cubic yttrium sesquioxide, Ca_Y-Zr_Y associate, charge -1, spin 1/2, on the Y site with 6 O at a mean 2.28 Å and the Y site with 6 O at a mean 2.28 Å, about C1 symmetry, nucleus: Y with 6 O at 2.24 to 2.37 Å, 3.81 Å from the atom with the most spin / DD-PBE0 on HSE06 geometries (remark: hardly checked against measurements for such a metal; the orbital term is left out, and may be large; the isotropic part lacks core polarization) / isotropic ⁸⁹Y hyperfine coupling a: -12.3 MHz / axial ⁸⁹Y hyperfine coupling b (A∥ = a + 2b): -2.35 MHz